First-principles data

Task: estimate the DFT (r2SCAN) result for tetragonal Zr$_2$Ti$_5$Ni$_2$Al intermetallic (P4/mbm, tetragonal).
Answer: real part ε$_1$ of the complex permittivity for 633 nm light -1.1 and absorptive part ε$_2$ of the complex permittivity for 633 nm light 26

Task: estimate the r²SCAN+U result for orthorhombic strontium iron platinum oxide Sr$_4$FePtO$_8$ (Cmmm, orthorhombic).
Answer: G-modulus 63.5 GPa, Young's modulus E 162 GPa, Poisson's ratio 0.27, ρ 6.31 g/cc, bulk modulus of elasticity 118 GPa and universal anisotropy 0.05